| compound | space group | system | functional | remark | formation energy [eV] |
|---|---|---|---|---|---|
| RuSbAs | Pmn21 | neutral Sb-on-As antisite, under -1% of biaxial strain in the (010) plane (on the ordered crystal's own axes), 24-atom cell, from the pure elements | DFT-PBE | - | 0.46 |
| RuIr3O8 | Cmmm | neutral Ru-on-Ir antisite (site 1 of 2), 24-atom cell, from the pure elements | MACE-MPA-0 (machine-learned potential) | - | -0.72 |
| ordered Sn0.125Si0.875 | P-43m | neutral vacant Si site (next to 4 Si), Sn-rich case, periodic cell with 32 atoms | DFT-PBEsol | - | 2.58 |
| ordered Ge1.5Si1.5N4 | P-6 | neutral Si-on-Ge antisite defect, 28-atom cell, chemical potentials of the pure elements | DFT-PBE | - | -2.34 |
| GeSb2Se4 | - | neutral vacant Se site (site 3 of 4) in a sheet, 28-atom cell, chemical potentials of the pure elements | PET-OMat-S (machine-learned potential) | doubtful: it includes the strain energy of another functional's geometry | 1.58 |
| Al2GaInSe4 | - | neutral vacant Se site (next to 2 Al and 1 Ga) in a sheet, 32-atom cell, chemical potentials of the pure elements | DFT-PBE | - | 3.23 |
| ordered Sn0.5Ge0.5 | P2_1/m | neutral vacant Ge site (next to 4 Sn), Sn-rich case, periodic cell with 24 atoms | PET-OMat-S (machine-learned potential) | - | 1.34 |
| GeO8Si2Sn | Cmm2 | neutral vacant O site (next to 1 Ge, 1 O, 1 Si and 1 Sn), 24-atom cell, chemical potentials of the pure elements | PBEsol+D3(BJ) | doubtful: it includes the strain energy of another functional's geometry | 4.17 |
| ordered W0.25Mo0.75Si2 | C2/m | neutral vacant Si site (site 4 of 4), 36-atom cell, chemical potentials of the pure elements | DFT-r2SCAN | - | 2.98 |
| ordered GaSe0.625S0.375 | P3m1 | neutral Se-on-S antisite defect (site 1 of 3), 48-atom cell, chemical potentials of the pure elements | r2SCAN+D4 | - | 0.23 |
| ordered Sc0.75Al0.25N | Pmmm | neutral vacant Sc site (site 1 of 2), biaxial ε∥ = +0.75% in (100) ({110} in cubic indices), 32 atoms/cell, μi from the pure elements | DFT-PBEsol | - | 9.50 |
| AgBiK2 | Cmcm | neutral Ag-on-Bi antisite defect, 32-atom cell, chemical potentials of the pure elements | rSCAN | doubtful: it includes the strain energy of another functional's geometry | 2.41 |
| NV | P6_3/mmc | neutral vacant vanadium site (site 2 of 2), N-rich case, periodic cell with 32 atoms | DFT-r2SCAN | doubtful: it includes the strain energy of another functional's geometry | 0.64 |
| tetragonal Be12Ti | - | neutral vacant Ti site, Be-rich case, periodic cell with 52 atoms | LAK | doubtful: it includes the strain energy of another functional's geometry | 2.56 |
| GeN4Si2 | I-42d | neutral Si-on-Ge antisite defect, 28-atom cell, chemical potentials of the pure elements | DFT-r2SCAN | doubtful: it includes the strain energy of another functional's geometry | -2.34 |
| Al4As5Ga2P | P3m1 | neutral vacant Al site (site 4 of 4), 36-atom cell, chemical potentials of the pure elements | DFT-PBE | doubtful: it includes the strain energy of another functional's geometry | 3.51 |